First-principles data

formula & symmetry & system & method & remark & result \\
\hline
interstitial Mg in amorphous LaAlO$_{3}$ & - & averaged over the lowest-energy site in each cell & HSE06 on r2SCAN geometries & not checked against measurements; a learned potential made the glass; charge or spin leaves the guest in some cells; an electronic state is unsure; a charge between them is left out, as it didn't stay on the guest & ε(0/2+) − E$_{v}$ 4.64 eV \\
monoclinic HfO$_{2}$ & - & F in an interstitial position (F$_{\mathrm{i}}$), total magnetic moment 2 μB for q = +1 and 1 μB for q = 0, metastable configuration at q = +1 & HISS & the same atoms are lower as another defect; the host itself traps this carrier about as well; this method missed its lab check & ε(0/1+) − E$_{v}$ 0.82 eV; E$_{c}$ − ε(0/1+) 5.75 eV \\
CH substituting for Te in freestanding single-layer GaTe & - & - & r2SCAN+rVV10 + spin-orbit coupling & such values missed their lab check & ε(0/1+) − E$_{v}$ -0.28 eV; E$_{c}$ − ε(0/1+) 1.99 eV; CTL (+1/0) w.r.t. vacuum -5.68 eV; ε(1-/0) − E$_{v}$ 0.37 eV; E$_{c}$ − ε(1-/0) 1.34 eV; CTL (0/-1) w.r.t. vacuum -5.04 eV \\
cristobalite-like GeSe$_{2}$ & I-42d, No. 122 & Cl-on-Se substitution (Cl$_{\mathrm{Se}}$) & DD-RSH-CAM & a charge may not be stable; this method missed its lab check & ε(0/1+) − E$_{v}$ 1.60 eV; E$_{c}$ − ε(0/1+) 1.27 eV; ε(1-/0) − E$_{v}$ 1.61 eV; E$_{c}$ − ε(1-/0) 1.26 eV \\
a vacancy of B beside an adatom of H in free-standing monolayer h-BN & - & - & HSE06 & such values missed their lab check & ε(1-/0) − E$_{v}$ 2.44 eV; CTL (0/-1) w.r.t. vacuum -4.13 eV \\
adatom of Au on free-standing monolayer WS2 (2H) under 2% biaxial compression & - & - & r2SCAN+rVV10 + spin-orbit coupling & such values missed their lab check & ε(0/1+) − E$_{v}$ -0.07 eV; E$_{c}$ − ε(0/1+) 1.83 eV; CTL (+1/0) w.r.t. vacuum -5.73 eV; ε(1-/0) − E$_{v}$ 1.66 eV; E$_{c}$ − ε(1-/0) 0.10 eV; CTL (0/-1) w.r.t. vacuum -3.99 eV \\
β-Si$_{3}$N$_{4}$ & - & Ge–vacancy defect pair (Ge$_{\mathrm{Si}}$–v$_{\mathrm{N}}$), 3-fold Si-coordinated N site, mean distance 1.74 Å, total magnetic moment 1 μB for q = -2 and 0 μB for q = -3, metastable configuration for q = -2 & HSE06 & it has rearranged away from the named sites & ε(3-/2-) − E$_{v}$ 4.07 eV; E$_{c}$ − ε(3-/2-) 1.70 eV \\
2H-MoS$_{2}$ & - & Sr-on-Mo substitution (Sr$_{\mathrm{Mo}}$) & r2SCAN+rVV10 with HSE06 band edges & a lower state may be missing & ε(2-/1-) − E$_{v}$ 0.94 eV; E$_{c}$ − ε(2-/1-) 0.54 eV \\
adsorbed Li atom (Li_ad) on free-standing monolayer 1T-SnS$_{2}$ & - & - & HSE06 & a shallow level, mostly set by the cell's size; depends on the cell's size; such values missed their lab check & ε(0/1+) − E$_{v}$ 2.08 eV; E$_{c}$ − ε(0/1+) 0.45 eV; CTL (+1/0) w.r.t. vacuum -5.37 eV \\
wurtzite BeO & P6$_{3}$mc, No. 186 & Si in an interstitial position (Si$_{\mathrm{i}}$) & HSE06 & a lower state may be missing; the host's gap may be too narrow; this method missed its lab check & ε(2+/4+) − E$_{v}$ 3.78 eV; E$_{c}$ − ε(2+/4+) 5.79 eV; ε(0/2+) − E$_{v}$ 6.11 eV; E$_{c}$ − ε(0/2+) 3.45 eV; ε(1-/0) − E$_{v}$ 6.57 eV; E$_{c}$ − ε(1-/0) 2.99 eV \\
wurtzite GaN & P6$_{3}$mc, No. 186 & Mn-on-Ga substitution (Mn$_{\mathrm{Ga}}$), spin state with total moment 3 μB for defect charge +1 and 4 μB for defect charge 0 & HISS & this method missed its lab check & ε(0/1+) − E$_{v}$ 0.85 eV; E$_{c}$ − ε(0/1+) 3.20 eV \\
Si-I & - & Fe–H defect pair (Fe$_{\mathrm{i}}$–H$_{\mathrm{i}}$), total magnetic moment 2 μB for q = +1 and 3 μB for q = 0, metastable configuration at q = 0 & DD-r2SCAN & - & ε(0/1+) − E$_{v}$ 0.78 eV; E$_{c}$ − ε(0/1+) 0.37 eV \\
ZB InP & - & Ru-on-In substitution (Ru$_{\mathrm{In}}$) & G0W0@r2SCAN + r2SCAN+rVV10 relaxation energies & less sure for a partly filled d or f shell; not converged with the cell's size; not checked against measurements & ε(0/1+) − E$_{v}$ 0.96 eV \\
C & Fd-3m & interstitial Cu & r2SCAN with HSE06 band edges & a lower state may be missing; less sure for a partly filled d or f shell; the host's gap may be too narrow & ε(0/1+) − E$_{v}$ 3.17 eV; E$_{c}$ − ε(0/1+) 2.13 eV; ε(2-/0) − E$_{v}$ 4.35 eV; E$_{c}$ − ε(2-/0) 0.95 eV \\
W on Se's site in free-standing monolayer 2H-WSe2 & - & - & r2SCAN+rVV10 + spin-orbit coupling & such values missed their lab check & ε(1-/0) − E$_{v}$ 0.97 eV; E$_{c}$ − ε(1-/0) 0.44 eV; CTL (0/-1) w.r.t. vacuum -4.12 eV \\
interstitial Al in amorphous Zn$_{2}$SiO$_{4}$ & - & averaged over the lowest-energy site in each cell & PBEsol on r2SCAN geometries & not checked against measurements; a learned potential made the glass; a charge between them is left out, as it didn't stay on the guest & ε(1+/3+) − E$_{v}$ 1.82 eV \\
2H-AlN & - & Pd-on-Al substitution (Pd$_{\mathrm{Al}}$), global-minimum configuration found for each charge state & DD-r2SCAN & not checked against measurements & ε(1-/0) − E$_{v}$ 3.01 eV; pressure coefficient of ε(0/-1) − E$_{V}$ 10 meV/GPa; d[E$_{C}$ − ε(0/-1)]/dP 34 meV/GPa \\
monoclinic ZrO2 & P21/c & interstitial Si & DD-RSH-CAM & a lower state may be missing; this method missed its lab check & ε(2+/4+) − E$_{v}$ 4.12 eV; E$_{c}$ − ε(2+/4+) 2.17 eV; ε(0/2+) − E$_{v}$ 5.35 eV; E$_{c}$ − ε(0/2+) 0.94 eV \\
an adatom of Ru on free-standing monolayer 2H-MoSe2 & - & - & r2SCAN+rVV10 + spin-orbit coupling & the same atoms are lower as another defect; such values missed their lab check & ε(0/1+) − E$_{v}$ 0.30 eV; E$_{c}$ − ε(0/1+) 1.17 eV; CTL (+1/0) w.r.t. vacuum -5.18 eV; ε(1-/0) − E$_{v}$ 1.36 eV; E$_{c}$ − ε(1-/0) 0.11 eV; CTL (0/-1) w.r.t. vacuum -4.12 eV \\
3C-SiC & - & Ag-on-C substitution (Ag$_{\mathrm{C}}$) & HSE06 & less sure for a partly filled d or f shell & ε(2+/3+) − E$_{v}$ 1.14 eV; E$_{c}$ − ε(2+/3+) 1.09 eV; ε(1+/2+) − E$_{v}$ 1.64 eV; E$_{c}$ − ε(1+/2+) 0.58 eV \\
Co interstitial impurity inside a free-standing octahedral (1T) PtSe$_{2}$ monolayer & - & - & dielectric-dependent range-separated hybrid r2SCAN & the same atoms are lower as another defect; such values missed their lab check & ε(0/1+) − E$_{v}$ 0.41 eV; E$_{c}$ − ε(0/1+) 2.06 eV; CTL (+1/0) w.r.t. vacuum -6.03 eV \\
one Rh interstitial in FSG (SiOF) with 7% F & - & averaged over the lowest-energy site in each cell & DD-PBE0 on r2SCAN geometries & not checked against measurements; the glass is a bond-switching model & ε(2+/3+) − E$_{v}$ 0.20 eV; ε(1+/2+) − E$_{v}$ 3.03 eV; ε(0/1+) − E$_{v}$ 7.41 eV; ε(1-/0) − E$_{v}$ 8.06 eV \\
ordered Hf$_{0.5}$Zr$_{0.5}$O$_{2}$ & Pc, No. 7 & missing Zr atom (v$_{\mathrm{Zr}}$), total magnetic moment 0 μB for q = -2 and 1 μB for q = -3, metastable configuration at q = -2 & HISS & one charge is never the lowest (negative U); this method missed its lab check & ε(3-/2-) − E$_{v}$ 2.25 eV; E$_{c}$ − ε(3-/2-) 4.25 eV \\
hexagonal La$_{2}$O$_{3}$ & P-3m1, No. 164 & Gd-on-La substitution (Gd$_{\mathrm{La}}$) & r2SCAN with HSE06 band edges & r2SCAN misplaces the host's 4f levels; the carriers may be the host's own; a charge may not be stable; the host's gap may be too narrow; the carriers probably lie mostly on the host's atoms & ε(0/2+) − E$_{v}$ 0.78 eV; E$_{c}$ − ε(0/2+) 4.51 eV \\